compound	space group	functional	formation enthalpy [eV/atom]
tetragonal Ba2ZrS4	#139	r2SCAN+rVV10	-2.25
tetragonal RbHg2AsBr2	#115	r2SCAN+rVV10	-0.76
hexagonal SrYAl2Si2	#194	r²SCAN	-0.54
orthorhombic KZnScS3	#63	r2SCAN+rVV10	-1.67